monoclinic Hg4 Mg1 S6 Zn1 (Cm), on the lattice of MgZnHg4Se6 by HSE06 hybrid DFT => average nearest-neighbor distance ⟨dNN⟩ 2.554 Å, average distance from the S site to its 4 nearest neighbors 2.626 Å
PbZrN2 (I-42d), on the lattice of BaZrN2 by r2SCAN meta-GGA => average nearest-neighbor distance ⟨dNN⟩ 2.259 Å, average distance from the Pb site to its 4 nearest neighbors 2.718 Å
trigonal C1 N1 V1 W1 (P3m1), +1.6% uniaxial strain along [1-100], other dimensions held by r2SCAN meta-GGA => average nearest-neighbor distance ⟨dNN⟩ 2.095 Å, min. V–1NN distance 2.023 Å, longest V bond length in the first coordination shell 2.208 Å
trigonal Ba1 Lu1 O8 P2 (P-3m1), +2% biaxial strain in the (0001) plane, other dimensions held by r2SCAN meta-GGA => average nearest-neighbor distance ⟨dNN⟩ 1.708 Å, min. Lu–1NN distance 2.194 Å, longest Lu bond length in the first coordination shell 2.194 Å
CoNiIn2 (P3m1), on the lattice of AgNiIn2 by DFT (PBEsol) => average nearest-neighbor distance ⟨dNN⟩ 2.559 Å, average distance from the Co site to its 12 nearest neighbors 2.855 Å
rhombohedral Cd1 Hg2 S2 Se1 (R3m), -2.25% biaxial strain in the (0001) plane, other dimensions held by r2SCAN meta-GGA => average nearest-neighbor distance ⟨dNN⟩ 2.539 Å, min. S–1NN distance 2.514 Å, longest S bond length in the first coordination shell 2.546 Å
hexagonal Bi1 In2 Pd6 Sb1 (P-6m2), on the lattice of Ni6In2BiSb by r2SCAN meta-GGA => average nearest-neighbor distance ⟨dNN⟩ 2.497 Å, average distance from the Pd site to its 11 nearest neighbors 2.695 Å
rhombohedral cadmium sulphide (CdS) (R3m), +3% uniaxial strain along [1-100], other dimensions held by HSE06 hybrid DFT => average nearest-neighbor distance ⟨dNN⟩ 2.574 Å, min. S–1NN distance 2.573 Å, longest S bond length in the first coordination shell 2.585 Å
tetragonal Ge1 O7 Sr3 Ti1 (I4mm), on the lattice of Sr3TiSnO7 by HSE06 hybrid DFT => average nearest-neighbor distance ⟨dNN⟩ 2.117 Å, average distance from the Ge site to its 6 nearest neighbors 1.954 Å
hexagonal Cr2 Mo1 N4 V1 (P-6m2), -2.25% biaxial strain in the (0001) plane, other dimensions held by r2SCAN meta-GGA => average nearest-neighbor distance ⟨dNN⟩ 2.027 Å, min. Mo–1NN distance 2.102 Å, longest Mo bond length in the first coordination shell 2.102 Å
orthorhombic Hg2 Mg2 Se5 Zn1 (Imm2), on the lattice of Mg2Cd2ZnSe5 by DFT (PBEsol) => average nearest-neighbor distance ⟨dNN⟩ 2.544 Å, average distance from the Hg site to its 4 nearest neighbors 2.641 Å
In2GaAlSb4 (Amm2), +1% biaxial strain in the (001) plane, other dimensions held by r2SCAN meta-GGA => average nearest-neighbor distance ⟨dNN⟩ 2.738 Å, min. Sb–1NN distance 2.704 Å, longest Sb bond length in the first coordination shell 2.834 Å